formula, symmetry, method, remark, enthalpy of mixing ΔH_mix from the Pm-3m end members CsScBr3 and CsScCl3 [meV atom⁻¹]
tetragonal CsScBrCl2, P4/mmm, PBE, doubtful: the cell and its end members may not have kept one structure, 5.993
CsScBr2Cl, P4/mmm, PBEsol, doubtful: the cell and its end members may not have kept one structure, 4.391